Calculated properties

Compound & Symmetry & System & Method & Result & measured \\
\hline
LaSc2In & P4/mmm & - & PBEsol & density 5.702 g/cm³; mean distance to the nearest neighbour 3.144 Å; lattice constant a 3.433 Å; lattice constant c 8.492 Å; mean distance from the Sc site to its 13 nearest neighbours 3.331 Å & - \\
V3Cu & Pm-3n & - & r2SCAN & density 6.980 g/cm³; mean distance to the nearest neighbour 2.413 Å; lattice constant a 4.687 Å; mean distance from the Cu site to its 12 nearest neighbours 2.620 Å & - \\
Au$_{2}$FeMn$_{3}$C$_{2}$ & Pm, monoclinic & - & r2SCAN & density 11.02 g/cm³; mean distance to the nearest neighbour 2.160 Å; lattice constant a 5.053 Å; lattice constant b 2.931 Å; lattice constant c 6.717 Å; β of the conventional cell 104.7 ° & - \\
KHBrI & P1 & - & PBEsol & density 2.754 g/cm³; mean distance to the nearest neighbour 2.152 Å; mean distance from Br to its nearest neighbour 1.550 Å & - \\
Rh$_{4}$TiTa$_{3}$ & I4/mmm, tetragonal & - & r2SCAN & density 13.49 g/cm³; mean distance to the nearest neighbour 2.761 Å; lattice constant a 5.743 Å; lattice constant c 7.481 Å; mean distance from the Ti site to its 12 nearest neighbours 2.798 Å & - \\
Pb2SeS & P4mm & - & r2SCAN+rVV10 & density 7.877 g/cm³; mean distance to the nearest neighbour 2.952 Å; lattice constant a 4.270 Å; lattice constant c 6.077 Å; mean distance from the Pb site to its 3 nearest neighbours 2.997 Å & - \\
NiCo2Pt & P4/mmm & - & r2SCAN & density 12.82 g/cm³; mean distance to the nearest neighbour 2.540 Å; lattice constant a 3.593 Å; lattice constant c 3.731 Å; mean distance from the Ni site to its 12 nearest neighbours 2.573 Å & - \\
BeMgGe$_{2}$P$_{4}$ & I$\bar{4}$, tetragonal & - & r2SCAN & density 3.183 g/cm³; mean distance to the nearest neighbour 2.282 Å; lattice constant a 5.427 Å; lattice constant c 10.71 Å; mean distance from the Ge site to its 4 nearest neighbours 2.340 Å & - \\
AlWTa & Fmm2, orthorhombic & - & r2SCAN & density 13.21 g/cm³; mean distance to the nearest neighbour 2.733 Å; lattice constant a 4.760 Å; lattice constant b 14.28 Å; lattice constant c 8.695 Å; mean distance from the Ta site to its 14 nearest neighbours 2.965 Å & - \\
GeC (germanium carbide) & P4$_{2}$/mnm, tetragonal & - & HSE06 & density 5.645 g/cm³; mean distance to the nearest neighbour 1.949 Å; lattice constant a 5.563 Å; lattice constant c 3.218 Å; mean distance from the Ge site to its 4 nearest neighbours 1.976 Å & - \\
ThNa$_{2}$Br$_{2}$I$_{4}$ & C2/m, monoclinic & - & r2SCAN & density 3.920 g/cm³; mean distance to the nearest neighbour 2.958 Å; lattice constant a 13.39 Å; lattice constant b 8.571 Å; lattice constant c 7.724 Å; β of the conventional cell 115.3 ° & - \\
Rh$_{9}$TaZr$_{2}$ & P$\bar{3}$m1, trigonal & - & r2SCAN & density 11.97 g/cm³; mean distance to the nearest neighbour 2.733 Å; lattice constant a 5.526 Å; lattice constant c 6.765 Å; mean distance from Ta to its 12 nearest neighbours 2.742 Å; mean distance from Zr to its 12 nearest neighbours 2.773 Å & - \\
CoMn$_{2}$Ge & F$\bar{4}$3m, cubic & +0.75% uniaxial strain along [001] & r2SCAN & density 7.610 g/cm³; mean distance to the nearest neighbour 2.577 Å; shortest distance from Mn to its first shell of neighbours 2.577 Å; longest distance from Mn to its first shell of neighbours 2.577 Å; mean transverse strain -0.371 % & - \\
B3 aluminium phosphide & - & -0.5% biaxial strain in the (110) plane & r2SCAN & density 2.365 g/cm³; mean distance to the nearest neighbour 2.361 Å; shortest distance from Al to its first shell of neighbours 2.361 Å; longest distance from Al to its first shell of neighbours 2.367 Å; strain normal to the (110) plane 0.304 % & unstrained AlP (F-43m): density = 2.42 g/cm³ \\
SnTaNbSO5 & Cm & - & r2SCAN & density 5.587 g/cm³; mean distance to the nearest neighbour 1.988 Å; lattice constant a 10.77 Å; lattice constant b 3.818 Å; lattice constant c 8.483 Å; β of the conventional cell 120.7 ° & - \\
Al$_{3}$Ni$_{2}$Y & P6/mmm, hexagonal & - & r2SCAN & density 5.071 g/cm³; mean distance to the nearest neighbour 2.582 Å; lattice constant a 5.230 Å; lattice constant c 3.970 Å; mean distance from the Ni site to its 6 nearest neighbours 2.494 Å & - \\
In$_{5}$Ba & P6/mmm, hexagonal & - & PBEsol & density 6.987 g/cm³; mean distance to the nearest neighbour 3.153 Å; lattice constant a 5.157 Å; lattice constant c 7.342 Å; mean distance from the In site to its first shell of neighbours 3.229 Å & - \\
Pt$_{5}$Hf & Cmmm, orthorhombic & - & r2SCAN & density 20.12 g/cm³; mean distance to the nearest neighbour 2.782 Å; lattice constant a 3.951 Å; lattice constant b 12.03 Å; lattice constant c 4.007 Å; mean distance from the Pt site to its 12 nearest neighbours 2.824 Å & - \\
AlCu$_{2}$ & Fm$\bar{3}$m, cubic & - & r2SCAN & density 5.728 g/cm³; mean distance to the nearest neighbour 2.439 Å; lattice constant a 5.632 Å; mean distance from the Cu site to its 4 nearest neighbours 2.439 Å & - \\
Zr$_{2}$N$_{2}$O & C2/m, monoclinic & - & HSE06 & density 5.157 g/cm³; mean distance to the nearest neighbour 2.085 Å; lattice constant a 11.34 Å; lattice constant b 3.924 Å; lattice constant c 7.716 Å; β of the conventional cell 121.9 ° & - \\
AlCu$_{2}$Mo & P4/mmm, tetragonal & - & r2SCAN & density 7.821 g/cm³; mean distance to the nearest neighbour 2.625 Å; lattice constant a 3.712 Å; lattice constant c 3.853 Å; mean distance from the Mo site to its 12 nearest neighbours 2.658 Å & - \\
SnCuPdLu & F$\bar{4}$3m, cubic & - & r2SCAN & density 10.76 g/cm³; mean distance to the nearest neighbour 2.854 Å; lattice constant a 6.591 Å; mean distance from the Lu site to its 8 nearest neighbours 2.854 Å & - \\
Ti$_{2}$S & P$\bar{3}$m1, trigonal & - & r2SCAN & density 4.375 g/cm³; mean distance to the nearest neighbour 2.424 Å; lattice constant a 3.285 Å; lattice constant c 5.189 Å; mean distance from the Ti site to its 3 nearest neighbours 2.424 Å & Ti2S (Pnnm): density = 4.8 g/cm³ \\
Al$_{3}$GaAs$_{4}$ & P$\bar{4}$m2, tetragonal & - & r2SCAN & density 4.090 g/cm³; mean distance to the nearest neighbour 2.457 Å; lattice constant a 4.016 Å; lattice constant c 11.33 Å; mean distance from the As site to its 4 nearest neighbours 2.458 Å & - \\